Simulation summary

Compound & Symmetry & Case & Functional & Quadrupole coupling eQVzz/h of ¹⁷O [MHz] & Net spin on the atom (in its Voronoi cell) [electrons] \\
\hline
monoclinic HfO2 & P21/c & La on Hf's site next to W on Hf's site, charge 0, spin 1/2, about C1 symmetry, nucleus: O with 1 W at 1.94 Å and 2 Hf at 2.16 to 2.17 Å, 1.94 Å from the atom with the most spin & r2SCAN on HSE06 geometries & -2.66 & 0.035 \\
corundum (Al$_2$O$_3$) & - & ($\mathrm{La_{Al}}$–$\mathrm{Zn_{Al}}$) defect complex, charge 0, spin 1/2, about C1 symmetry, nucleus: O with 3 Al at 1.85 to 1.97 Å, with the most spin & r2SCAN on HSE06 geometries & -7.12 & 0.496 \\